With collision-limit rate theory on PW6B95-D3(BJ)//ωB97X-D3(BJ), we obtain for the metathesis reaction TaI₅ + BH₃ → TaHI₄ + BH₂I in the gas phase (remark: not checked against measurements; no saddle was found, and the real rate may be far lower; one step's saddle wasn't found in DFT) a log10 of the upper-bound bimolecular rate constant in cm³/(molecule·s) at 100 °C (high-pressure limit) of -12.3, a log10 of the upper-bound bimolecular rate constant in cm³/(molecule·s) at 200 °C (high-pressure limit) of -11.3, a log10 of the upper-bound bimolecular rate constant in cm³/(molecule·s) at 300 °C (high-pressure limit) of -10.7 and a log10 of the upper-bound bimolecular rate constant in cm³/(molecule·s) at 400 °C (high-pressure limit) of -10.2.

With collision theory for hard spheres 5 Å across, we obtain for the insertion reaction GaF₃ + SiF₂ → Ga(SiF₃)F₂ in the gas phase (remark: not checked against measurements; no saddle was found, and the real rate may be far lower; may be far slower at low pressure) a log10 of the upper-bound bimolecular rate constant in cm³/(molecule·s) at 100 °C (high-pressure limit) of -9.5, a log10 of the upper-bound bimolecular rate constant in cm³/(molecule·s) at 200 °C (high-pressure limit) of -9.4, a log10 of the upper-bound bimolecular rate constant in cm³/(molecule·s) at 300 °C (high-pressure limit) of -9.4 and a log10 of the upper-bound bimolecular rate constant in cm³/(molecule·s) at 400 °C (high-pressure limit) of -9.3.